{"compound": "rhombohedral In3GaAl4N8", "space_group": "R-3m", "system": "P_N (next to 6 Al), x_P = 3.12%", "method": "r2SCAN meta-GGA", "a-axis length [Å]": 3.076, "c-axis length [Å]": 60.63, "average distance from the dopant site to its 6 nearest neighbors [Å]": 2.296, "relative variation of the volume per atom [%]": 3.332}
{"compound": "tetragonal Ba3Pd4Au4", "space_group": "I-42m", "method": "r2SCAN meta-GGA", "a-axis length [Å]": 8.215, "c-axis length [Å]": 8.215}
{"compound": "CrVO4-type PVO4", "system": "Sn_P, site fraction 1/6", "method": "r2SCAN meta-GGA", "remark": "not the ground state", "a-axis length [Å]": 5.352, "lattice parameter b [Å]": 7.885, "c-axis length [Å]": 6.300, "average distance from the dopant site to its 4 nearest neighbors [Å]": 1.921, "relative variation of the volume per atom [%]": 2.987}
{"compound": "rhombohedral Cd3Hg2Zn2S7", "space_group": "R3m", "system": "P_S (next to 3 Cd and 1 Hg), x_P = 14.3%", "method": "r2SCAN meta-GGA", "a-axis length [Å]": 4.007, "c-axis length [Å]": 71.48, "average distance from the dopant site to its 4 nearest neighbors [Å]": 2.514, "relative variation of the volume per atom [%]": -0.705}
{"compound": "tetragonal TiAl (titanium aluminide)", "space_group": "I4_1/amd", "method": "r2SCAN meta-GGA", "a-axis length [Å]": 3.842, "c-axis length [Å]": 8.791}
{"compound": "hexagonal Mn4AlC2As", "space_group": "P-6m2", "system": "P_As, site fraction 1/4", "method": "r2SCAN meta-GGA", "a-axis length [Å]": 2.957, "c-axis length [Å]": 11.84, "average distance from the dopant site to its 6 nearest neighbors [Å]": 2.430, "relative variation of the volume per atom [%]": -1.986}
{"compound": "monoclinic Hf2Pt2Se3Te5", "space_group": "Cm", "method": "r²SCAN+rVV10", "a-axis length [Å]": 25.21, "lattice parameter b [Å]": 3.887, "c-axis length [Å]": 6.724, "cell angle beta (conventional cell) [deg]": 105.3}
{"compound": "hexagonal Ru7B3", "space_group": "P6_3mc", "system": "Cd_Ru (site 1 of 3), site fraction 1/28", "method": "r2SCAN meta-GGA", "a-axis length [Å]": 7.512, "c-axis length [Å]": 4.694, "average distance from the dopant site to its 3 nearest neighbors [Å]": 2.387, "relative variation of the volume per atom [%]": 1.188}
{"compound": "GaSb (gallium antimonide)", "system": "substitutional vanadium on the gallium site, site fraction 1/16", "method": "r2SCAN meta-GGA", "a-axis length [Å]": 6.142, "average distance from the dopant site to its 4 nearest neighbors [Å]": 2.674, "relative variation of the volume per atom [%]": 0.360}
{"compound": "tetragonal Ca3Co4Si4", "space_group": "I-42m", "system": "Ga_Si, site fraction 1/12", "method": "r2SCAN meta-GGA", "a-axis length [Å]": 7.102, "c-axis length [Å]": 7.103, "average distance from the dopant site to its 4 nearest neighbors [Å]": 2.413, "relative variation of the volume per atom [%]": 0.748}
{"compound": "hexagonal TiIr3", "space_group": "P6_3/mmc", "system": "Nb_Ti, site fraction 1/6", "method": "r2SCAN meta-GGA", "a-axis length [Å]": 5.493, "c-axis length [Å]": 4.413, "average distance from the dopant site to its 12 nearest neighbors [Å]": 2.745, "relative variation of the volume per atom [%]": 0.588}
{"compound": "trigonal Sn2GeSi9", "space_group": "P3m1", "system": "Al_Ge, site fraction 1/4", "method": "r2SCAN meta-GGA", "a-axis length [Å]": 3.957, "c-axis length [Å]": 19.93, "average distance from the dopant site to its 4 nearest neighbors [Å]": 2.525, "relative variation of the volume per atom [%]": 0.070}
{"compound": "trigonal GeSi3", "space_group": "P31m", "system": "P_Ge (site 2 of 2), x_P = 16.7%", "method": "r2SCAN meta-GGA", "a-axis length [Å]": 6.698, "c-axis length [Å]": 6.333, "average distance from the dopant site to its 4 nearest neighbors [Å]": 2.344, "relative variation of the volume per atom [%]": -0.998}
{"compound": "triclinic Cu4Zn2Si2TeSe7", "space_group": "P1", "system": "long dopant–dopant distance", "method": "HSE06 hybrid DFT", "a-axis length [Å]": 9.479, "lattice parameter b [Å]": 9.508, "c-axis length [Å]": 10.22, "minimum distance between the two tellurium atoms [Å]": 6.529}
{"compound": "hexagonal Sr3NBi", "space_group": "P6_3/mmc", "system": "P_N, site fraction 1/6", "method": "r2SCAN meta-GGA", "a-axis length [Å]": 7.388, "c-axis length [Å]": 6.558, "average distance from the dopant site to its 6 nearest neighbors [Å]": 2.826, "relative variation of the volume per atom [%]": 4.494}
{"compound": "Si8CGe7", "space_group": "Pm", "system": "Ga substituting for Si (site 4 of 8), 6.25% Ga", "method": "r2SCAN meta-GGA", "a-axis length [Å]": 6.635, "lattice parameter b [Å]": 3.814, "c-axis length [Å]": 12.73, "average distance from the dopant site to its 4 nearest neighbors [Å]": 2.419, "relative variation of the volume per atom [%]": 0.355}
{"compound": "rhombohedral CaMn2SnO6", "space_group": "R3", "method": "HSE06 hybrid DFT", "a-axis length [Å]": 5.257, "c-axis length [Å]": 14.57}
{"compound": "Ga2SiS", "space_group": "I-42d", "method": "r2SCAN meta-GGA", "a-axis length [Å]": 5.535, "c-axis length [Å]": 11.24}
{"compound": "trigonal AlSiO3", "space_group": "P-31m", "method": "HSE06 hybrid DFT", "a-axis length [Å]": 4.708, "c-axis length [Å]": 5.590, "density [g/cm³]": 3.190, "mean nearest-neighbor separation [Å]": 1.706, "minimum distance between any two atoms [Å]": 1.659}
{"compound": "orthorhombic In5AlP4Sb2", "space_group": "Pmm2", "method": "r2SCAN meta-GGA", "a-axis length [Å]": 4.261, "lattice parameter b [Å]": 12.88, "c-axis length [Å]": 6.050}
{"compound": "Cu3AsSe4", "space_group": "I-42m", "method": "r2SCAN meta-GGA", "a-axis length [Å]": 5.564, "c-axis length [Å]": 11.07, "lab value": "a = 5.57, c = 10.957 Å (298 K)"}
{"compound": "rhombohedral CdHg2ZnS4", "space_group": "R3m", "system": "Ga_Zn, site fraction 1/4", "method": "r2SCAN meta-GGA", "a-axis length [Å]": 4.100, "c-axis length [Å]": 40.47, "average distance from the dopant site to its 4 nearest neighbors [Å]": 2.399, "relative variation of the volume per atom [%]": 1.287}
{"compound": "tetragonal MgY2AlN", "space_group": "P4/mmm", "system": "C_N, site fraction 1/8", "method": "r2SCAN meta-GGA", "a-axis length [Å]": 4.818, "c-axis length [Å]": 4.293, "average distance from the dopant site to its 6 nearest neighbors [Å]": 2.329, "relative variation of the volume per atom [%]": 0.824}
{"compound": "stannite Cu2CdSnSe4", "space_group": "I-42m", "method": "r2SCAN meta-GGA", "a-axis length [Å]": 5.854, "c-axis length [Å]": 11.47, "lab value": "a = 5.832 Å (tetragonal)"}